* m-HfO2, substitutional Mg on the Hf site neighboring substitutional Y on the Hf site (MgHf–YHf), in its lowest form at each charge: DD-r²SCAN (remark: its two charges lie on unlike sites or axes; not checked against measurements) E(0/-1) - E_VBM 1.42 eV, pressure coefficient of the (0/-1) transition level relative to the valence band maximum 5 meV/GPa, rate of change with pressure of EC − ET for the (0/-1) level 3 meV/GPa
* alpha-Ge, P at a substitutional site neighboring Sb at a substitutional site (PGe–SbGe), net spin 0 μB at charge +2 and 1 μB at charge +1: DD-r²SCAN (remark: one charge is never the lowest (negative U); the pair isn't bound at some charges) E(+2/+1) - E_VBM 0.38 eV, E_CBM - E(+2/+1) 0.32 eV
* 2H-AlN, substitutional P on the Al site (PAl), net spin 0 μB at charge 0 and 1 μB at charge -1: DFT (r2SCAN) (remark: one charge is never the lowest (negative U); this method missed its lab check) E(0/-1) - E_VBM 4.23 eV, E_CBM - E(0/-1) 0.68 eV
* wurtzite GaN (P63mc), Mg on Ga's site next to Mg on Ga's site, in its lowest form at each charge: DD-r²SCAN (remark: the pair may not be bound; not checked against measurements) E(-1/-2) - E_VBM 1.18 eV, pressure coefficient of the (-1/-2) transition level relative to the valence band maximum -1 meV/GPa, rate of change with pressure of EC − ET for the (-1/-2) level 38 meV/GPa
* 4H-SiC (P6_3mc, hexagonal), substitutional Ga on the Si site neighboring an O interstitial (Ga_Si–O_i), in its lowest form at each charge: DD-r²SCAN (remark: the pair may not be bound; not checked against measurements) E(0/-1) - E_VBM 1.79 eV, pressure coefficient of the (0/-1) transition level relative to the valence band maximum 1 meV/GPa, rate of change with pressure of EC − ET for the (0/-1) level 2 meV/GPa
* zinc-blende InP (F-43m, cubic), substitutional As on the In site (AsIn), net spin 1 μB at charge +1 and 0 μB at charge 0: HISS (remark: this method missed its lab check) E(+1/0) - E_VBM 1.13 eV, E_CBM - E(+1/0) 0.60 eV
* C1 N4 Si2 (Aea2, orthorhombic), Cu interstitial (Cu_i): r²SCAN with HSE06 band edges (remark: a lower state may be missing; less sure for a partly filled d or f shell; an unsure finite-size correction; the carriers may be the host's own; a charge may not be stable; the host's gap may be too narrow) E(-2/-3) - E_VBM 4.83 eV, E_CBM - E(-2/-3) 0.94 eV
* oxygen interstitial (O_i) in amorphous Ga-Zn oxide with Ga:Zn = 1:2, at a site where it rests at charge 0 as a peroxide ion, with O bonded to Ga at 1.94 Å, Ga at 1.94 Å, and O bonded to Zn at 2.05 Å, Zn at 2.06 Å: DFT (r2SCAN) (remark: a learned potential made the glass; not checked against measurements, and a related check on crystals missed; one site in one model; a lower form exists; includes a lasting rearrangement of the glass) E(0/-2) - E_VBM 0.26 eV
* Ti on Mo's site beside a vacancy of Te in free-standing monolayer 2H-MoTe2: hybrid DFT (HSE06) (remark: such values missed their lab check) E(0/-1) - E_VBM 0.79 eV, E_CBM - E(0/-1) 0.78 eV, E_CBM - E(-1/-2) 0.18 eV
* α-Al2O3 (R-3c), Ag on Al's site, net spin 2 μB at charge 0 and 1 μB at charge -1: DFT (r2SCAN) (remark: this method missed its lab check) E(0/-1) - E_VBM 2.40 eV, E_CBM - E(0/-1) 4.75 eV
* MgZn3Se4 (P-43m), Rh on Mg's site, an ordered alloy: hybrid DFT (HSE06) (remark: less sure for a partly filled d or f shell; the host's gap may be too narrow) E(+1/0) - E_VBM 0.45 eV, E_CBM - E(+1/0) 2.19 eV, E(0/-1) - E_VBM 2.07 eV, E_CBM - E(0/-1) 0.57 eV
* Al1 Ga1 Sb2 (P-4m2, tetragonal), Ag interstitial (Ag_i), an ordered alloy: hybrid DFT (HSE06) (remark: a lower state may be missing; the guest may have taken a host atom's site; spin-orbit coupling matters here, and is left out; less sure for a partly filled d or f shell; this method missed its lab check) E(+1/-1) - E_VBM 0.92 eV, E_CBM - E(+1/-1) 0.17 eV
* cubic CdS (F-43m, cubic), substitutional I on the S site (IS): HSE06 + a hydrogenic model with r²SCAN's band mass (remark: this method missed its lab check) E(+1/0) - E_VBM 2.08 eV, E_CBM - E(+1/0) 0.03 eV; vs expt.: CdS (P63mc): defect level below the conduction band = 0.03 eV (for I, donor, S site), defect level below the conduction band = 32.1 meV (for I, donor, S site)
* hafnon (HfSiO4), substitutional Cd on the Si site (CdSi): hybrid DFT (HSE06) (remark: the host's gap may be too narrow) E(-2/-4) - E_VBM 6.61 eV, E_CBM - E(-2/-4) 0.63 eV
* Te_S–V_S complex with both defects in the same S plane of free-standing monolayer 2H-MoS2: hybrid DFT (HSE06) (remark: such values missed their lab check) E(+1/0) - E_VBM -0.19 eV, E_CBM - E(+1/0) 2.41 eV, (+1/0) charge transition level relative to the vacuum level -6.56 eV, E(0/-1) - E_VBM 1.73 eV, E_CBM - E(0/-1) 0.49 eV, (0/-1) charge transition level relative to the vacuum level -4.65 eV
* S3 Se1 Zn4 (P-43m, cubic), substitutional Rh on the Zn site (RhZn), an ordered alloy: DD-RSH-CAM (remark: less sure for a partly filled d or f shell; a charge may not be stable) E(+2/+1) - E_VBM 0.10 eV, E_CBM - E(+2/+1) 3.61 eV
* zinc-blende SiGe (F-43m), P on Si's site next to a vacancy of Ge, an ordered alloy, net spin 0 μB at charge -1 and 1 μB at charge -2: DFT (r2SCAN) (remark: the same atoms are lower as another defect; one charge would lose its carrier to a band; this method missed its lab check) E(-1/-2) - E_VBM 0.82 eV, E_CBM - E(-1/-2) -0.04 eV
* Si-I, Se at a substitutional site neighboring Te at a substitutional site (SeSi–TeSi), net spin 0 μB at charge +2 and 1 μB at charge +1: HISS (remark: this method missed its lab check) E(+2/+1) - E_VBM 1.04 eV, E_CBM - E(+2/+1) 0.38 eV
* alpha-quartz SiO2 (P3_221, trigonal), substitutional Ga on the Si site neighboring substitutional Ga on the Si site (GaSi–GaSi), in its lowest form at each charge: DD-r²SCAN (remark: the pair may not be bound; not checked against measurements) E(-1/-2) - E_VBM 5.32 eV, pressure coefficient of the (-1/-2) transition level relative to the valence band maximum -13 meV/GPa, rate of change with pressure of EC − ET for the (-1/-2) level 142 meV/GPa
* paraguanajuatite (Bi2Se3), Ti interstitial (Ti_i): r²SCAN+rVV10 with HSE06 band edges (remark: a lower state may be missing; spin-orbit coupling matters here, and is left out; less sure for a partly filled d or f shell; a charge may not be stable; this method missed its lab check) E(+4/+3) - E_VBM 0.30 eV, E_CBM - E(+4/+3) 0.51 eV
* alpha-GeSe (Pnma), Pt on Ge's site: r²SCAN+rVV10 with HSE06 band edges (remark: spin-orbit coupling matters here, and is left out; less sure for a partly filled d or f shell) E(0/-2) - E_VBM 0.77 eV, E_CBM - E(0/-2) 0.59 eV
* single Rh impurity atom in glassy SiO2 with 1 OH group to 6 Si, mean over cells' lowest sites: PBEsol on r²SCAN geometries (remark: not checked against measurements; the glass is a bond-switching model; inside a band) E(+3/+2) - E_VBM -0.76 eV
* hexagonal La2O3 (P-3m1), C on O's site, net spin 1 μB at charge +1 and 2 μB at charge 0, in a metastable form at charge +1: DD-r²SCAN (remark: one charge is never the lowest (negative U); a lower electronic state was found) E(+1/0) - E_VBM 2.30 eV, E_CBM - E(+1/0) 3.73 eV
* luzonite Ga3AlAs4 (P-43m), Hf on Ga's site, an ordered alloy: G0W0@r²SCAN + r²SCAN relaxation energies (remark: spin-orbit coupling matters here, and is left out; less sure for a partly filled d or f shell; not converged with the cell's size; not checked against measurements) E(+1/0) - E_VBM 1.53 eV